Simulation summary

Q: What does rev-vdW-DF2 give for the (101) surface of rhodium silicide (Rh$_2$Si) (Pnma, no. 62) (outer planes as cut: Si/Rh/Rh/Si at depths of 0.0/0.4/1.2/1.5 Å, axes: 5.5 × 3.9 × 7.4 Å) (remark: not checked against measurements)?
A: The work function φ is 4.81 eV.

Task: estimate the ωB97M-V/SMD//B3LYP-D4 result for the aqueous cleavage of the Si-O bond of Si(OH)-O at a corner of the cube Si8O12, whose other corners bear H (a cluster model of SiO2) by H3PO4 (3 additional explicit H₂O, etchant at 1 mol L⁻¹, associative reaction path) (remark: this method missed its lab check).
Answer: free energy of activation ΔG$_{act}$ (25 °C, max. rise from reactants or any prior minimum) 81.2 kJ/mol, log₁₀(k$_{TST}$/s⁻¹) per bond (25 °C, [etchant] = 1 M) -1.4 and base-10 logarithm of the second-order rate constant per bond in L/(mol·s) from the Eyring equation at 25 °C and infinite dilution -1.4

Task: estimate the rev-vdW-DF2 result for the dissociation of adsorbed CO$_2$ into adsorbed CO and O on Ru(10$\bar{1}$5) (remark: this method missed its lab check).
Answer: E$_{TS}$ − E$_{IS}$, with the adsorbed reactant as initial state 0.54 eV and transition-state energy referenced to the vapour-phase reactant -0.65 eV

Task: estimate the harmonic transition-state theory on r²SCAN+rVV10//rev-vdW-DF2 result for the reaction MoCp(CO)2(NO)* → MoCp(CO)(NO)* + CO* on Mo(110) precovered with 1.7 (Cp) per nm² (1.75 nm² cell) (remark: the same calculation in rev-vdW-DF2 missed its lab check on clean surfaces' barriers; may be too fast, as any rise to the separated fragments isn't counted).
Answer: log10 of the unblocked reaction probability per gas-surface encounter at 300 °C (no blocking by the layer) 0.0

Q: What does transition-state theory on optB88-vdW//r²SCAN+rVV10 give for the reaction [C4H9S]* + MoCl5 → Cl* + [C4H9S]MoCl4 at a full inhibitor layer of butanethiol (bound by BuSH → C4H9S* + H*; 5.1 per nm²) on bare C54-TiSi$_2$(001) slab (lateral cell area 1.57 nm², under 10 Pa of gas) (remark: not checked against measurements; each molecule is taken to wait as the bound ion; from a constrained structure, not a true saddle; other bonds change too; the adsorbed precursor is ionized, so this holds only at about one per cell; the slab has a lower form; with estimated vibrations)?
A: The log10 of the net rate per site in s⁻¹ at 250 °C, ignoring competing reactions is -4.6, the log10 of the net rate per site in s⁻¹ at 400 °C, ignoring competing reactions is -3.4 and the log10 of the net rate per site in s⁻¹ at 550 °C, ignoring competing reactions is -3.1.

Task: estimate the DFT (PBEsol) result for V_Ca–V_Si complex in calcium silicide (CaSi$_2$) (R$\bar{3}$m, no. 166) (remark: the same calculation in r2SCAN missed its lab check on diffusion in compounds; a lower path may exist).
Answer: migration barrier along c 3.08 eV and c-axis diffusion activation energy Q, E$_f$ + E$_m$, stoichiometric composition at 300 °C 5.35 eV

Q: What does HSE06 on r²SCAN+rVV10 geometries give for perovskite SrTiO3 with 1 Ti vacancy and 2 O vacancies in 8 formula units (lowest arrangement found, stress-free, space group P1) (remark: not checked against measurements)?
A: The computed band-gap energy is 3.28 eV.

Q: What does LAK on r²SCAN geometries give for a Zn atom (bonded to 4 O at 1.91 to 2.09 Å) in low-density a-InGaZnO$_4$ model with ρ = 4.75 g·cm⁻³ (defect-free, melt-quenched sample 7) (remark: such values missed their lab check; a learned potential made the glass; the sign means little, as η is near 1)?
A: The electric quadrupole interaction constant C_Q(⁶⁷Zn) is 24.7 MHz.

Task: estimate the optB88-vdW//rev-vdW-DF2 result for the splitting of adsorbed SiBr$_2$N(CH$_3$)$_2$ into adsorbed SiBrN(CH$_3$)$_2$ and one bromine adatom on the silicon-terminated (210) face of TiSi (axis lengths b < c < a) (remark: not checked against measurements).
Answer: reaction energy E$_{rxn}$, non-interacting separate adsorbates -0.28 eV

Q: What does RPBE//r²SCAN+rVV10 give for the reaction Cl* + H* → HCl(g) (recombinative desorption) with one atom from each of two neighbouring top atoms that aren't dimerised (GeH-Cl and GeH-H) on otherwise H-covered Si(001)-2×1, with its top three layers of Ge (2.36 nm² surface cell) (remark: not checked against measurements)?
A: The reaction energy to the separated products is 0.02 eV, the E$_{rxn}$, adsorbed final state, no desorption is 0.10 eV and the energy required to desorb the gaseous product is -0.08 eV.

Q: What does DFT (r2SCAN) give for Nb vacancy (V$_\text{Nb}$) diffusion in Nb (Im$\bar{3}$m, no. 229) (self-diffusion)?
A: The defect relaxation volume in the ground state is -7.8 Å³ and the saddle-point relaxation volume is -7.9 Å³.

Q: What does r²SCAN+rVV10 give for H$_2$/AlN(10$\bar{1}$0), clean surface (1.08 intact molecules per nm²) (remark: at best metastable, as a reacted form is lower in r2SCAN+rVV10)?
A: The E$_{def}$(surface) is 0.02 eV, the ΔE$_{def}$ of the adsorbate is 0.02 eV, the adsorbate-slab interaction energy, excluding deformation energies is -0.32 eV, the nonlocal dispersion contribution to the adsorption energy is -0.05 eV, the ZPE change on adsorption is 0.13 eV and the maximum adsorbate vibrational wavenumber (harmonic approximation) is 3866 cm⁻¹.

Q: What does B2GP-PLYP-D3(BJ)//ωB97X-D3(BJ) give for cleavage of the NbOF–O bond in gas-phase NbO$_2$F (remark: not checked against measurements)?
A: The energy required to break the bond at T = 0 K is 6.95 eV.

Q: What does r²SCAN+rVV10 give for the etch step (*O)2Si(OH)2 + HCOOH(g) → (*O)Si(OCHO)(OH)2 + *OH (HCOOH breaking the Si-O back bond; once the site has reacted with 1 H2O) on amorphous SiO$_2$ with a surface OH density of 4.1 nm⁻² (reaction site: Si, initial bonds to O: 1.61, 1.63, 1.63 and 1.63 Å, bond broken: 1.63 Å, cell area: 1.45 nm²) (remark: one patch of a glass that a learned potential made; one site of one small amorphous model; the surface is metastable, as it has a lower form)?
A: The outward dipole moment of the cell with the products adsorbed, relative to the unreacted surface is 0.29 e Å.

Task: estimate the optB88-vdW//rev-vdW-DF2 result for the reaction SiClI3* → SiI3* + Cl* on Si-terminated tetragonal WSi2(112) (remark: not checked against measurements; an adsorbate has partly split).
Answer: reaction energy E$_{rxn}$, non-interacting separate adsorbates -1.23 eV

Task: estimate the rev-vdW-DF2 result for HCO* dissociation to CH* + O* on CHC/Rh(111) with 4.0 CHC species/nm² (surface cell area 1.01 nm²) (remark: this method missed its lab check on clean surfaces' barriers; the surface itself rearranges; counts from the reactant's rearranged layer).
Answer: E$_{TS}$ − E(separately adsorbed products) 1.85 eV and TS energy shift, covered minus clean surface, gas-referenced 0.46 eV

Q: What does LAK + Landauer transport give for Zn at the Σ5 (001) twist grain boundary in fcc Cu (substituting for Cu, 3.13 solute atoms per nm²) (remark: the same calculation in r2SCAN missed its lab check on pure metals' clean boundaries; may not be converged)?
A: The change in specific resistance relative to the clean grain boundary is 0.009 fΩ m², the resistance–area product (RA) is 0.165 fΩ m², the mean electron reflection probability is 15.4 % and the Landauer–Büttiker conductance per unit area is 0.9340 ×10¹⁵ S/m².

Task: estimate the ωB97X-D3(BJ) result for the gas-phase ligand exchange Ni(acac)2 + AlCl3 → Ni(acac)Cl + Al(acac)Cl2 (acac: acetylacetonate) (remark: a ground state's spin is unsure).
Answer: Ni–O bond distance (reacting bond, first reactant) 1.93 Å, Mayer bond order in reactant 1 of the Ni–O bond involved in the reaction 1.03 and Hirshfeld partial charge on the Ni atom of the first reactant 0.42 e

Q: What does CCSD(T)//ωB97X-D3(BJ) give for the gas-phase dissociation SnMe(OH)3 → Sn(OH)3 + CH3 (remark: not checked against measurements)?
A: The energy required to break the bond at T = 0 K is 3.00 eV.

Task: estimate the HSE06 on r²SCAN geometries result for a Ga atom (bonded to 4 O; 3.62 Å from the defect) at an O vacancy holding one H (charge +1; as H on metal; the missing O was bonded to 2 In, 1 Ga and 1 Zn; nearest metals Ga at 2.0 Å, In at 2.3 Å, In at 2.5 Å, Zn at 2.5 Å and In at 3.4 Å) in amorphous mixed oxide of indium, gallium and zinc in the atomic proportions 5:1:3 (remark: such values missed their lab check; a learned potential made the glass).
Answer: ⁷¹Ga quadrupolar coupling constant C_Q 13.6 MHz

Q: What does r²SCAN+rVV10//rev-vdW-DF2 give for the reaction Ni(CH3N(CH3)CHCH(CH3)O)(dmap)* → Ni(dmap)* + CH3N(CH3)CHCH(CH3)O* on Ni/Si-terminated NiSi(111) (dmap: 1-dimethylamino-2-propoxide) (remark: this method puts whole depositions too far uphill)?
A: The reaction energy E$_{rxn}$, non-interacting separate adsorbates is -2.04 eV.

Task: estimate the DFT (r2SCAN) result for an O atom (bonded to 4 In; 3.21 Å from the defect) at an O vacancy (charge +2; the missing O was bonded to 4 In; nearest metals In at 2.4 Å, In at 2.5 Å, In at 2.6 Å, In at 3.1 Å and In at 3.2 Å) in amorphous indium gallium oxide with an atomic In:Ga ratio of 3:1 (remark: such values missed their lab check; a learned potential made the glass; includes a lasting rearrangement of the glass).
Answer: C_Q(¹⁷O) 3.62 MHz and EFG asymmetry parameter η 0.47

Q: What does PW6B95-D3(BJ)//ωB97X-D3(BJ) give for the gas-phase oxidative addition RuCl2(CO)2 + NH3 → RuH(NH2)Cl2(CO)2 (remark: the same calculation in ωB97M-V missed its lab check on transition metals' reaction enthalpies)?
A: The ΔH$_{rxn}$ at 298 K is 65.5 kJ/mol.

Q: What does PBE0-D3(BJ)/SMD//B3LYP-D4 give for the aqueous cleavage of the Si-Si bond of SiH2(SiH3)-SiH3 (a cluster model of silicon) by water (helped by H3PO4) (3 further explicit waters, etchant at 1 mol/L, an alternative to the lowest path found, direct path with no adduct) (remark: this method missed its lab check)?
A: The free energy of activation ΔG$_{act}$ (25 °C, max. rise from reactants or any prior minimum) is 153.6 kJ/mol.